{"compound": "H-Si(100) surface (2×1, 1 H on each dimer atom)", "system": "etch step (*Si)2(*SiH)SiF + HF(g) → (*Si)(*SiH)SiF2 + *SiH (HF breaking the Si-Si back bond; biaxially strained by +2%), cell area 1.23 nm²", "method": "r2SCAN+rVV10", "Δμ_⊥ per cell (initial surface → TS, outward positive) [e Å]": -0.04, "charge q on the reacting F at the TS geometry by Hirshfeld partitioning [e]": -0.11, "charge q on the reacting H at the TS geometry by Hirshfeld partitioning [e]": 0.07, "shift in the cell's outward dipole moment in the adsorbed-product state, referenced to the surface before the step [e Å]": -0.09}
{"compound": "amorphous-phase SiO2", "system": "one Ar atom, lowest-energy solute site in one amorphous cell, centred 3.12 Å from the nearest atom of the solute-free host, minimum solute–host separation r(Ar–O) = 3.15 Å", "method": "r2SCAN on r2SCAN+rVV10 geometries", "remark": "not checked against measurements; a learned potential made the glass", "solution energy (relative to the free gas, negative if bound) [eV]": -0.05}
{"compound": "InGaZnO4 with an amorphous structure", "system": "O atom (bonded to 1 In, 1 Ga and 1 Zn; 3.02 Å from the defect) at an O vacancy (charge 0; the missing O was bonded to 1 In and 3 Zn; nearest metals Zn at 1.7 Å, Zn at 1.9 Å, In at 2.0 Å, Zn at 2.5 Å and Ga at 3.5 Å)", "method": "LAK on r2SCAN geometries", "remark": "such values missed their lab check; a learned potential made the glass; it may ionize in a larger cell; the sign means little, as η is near 1", "¹⁷O quadrupolar coupling constant C_Q [MHz]": 4.96}
{"compound": "bare Co(0001)", "system": "reaction Mo(NMe2)4 → Mo(NMe2)3* + NMe2* (Mo(NMe2)4 = tetrakis(dimethylamido)molybdenum), 0.84 nm² cell, gas at 10 Pa", "method": "transition-state theory on rev-vdW-DF2//r2SCAN+rVV10", "remark": "this method missed its lab check on sticking probabilities; crowded by its periodic images", "base-10 logarithm of the unimolecular rate constant from the adsorbed state in s⁻¹ at 250 °C": 9.6}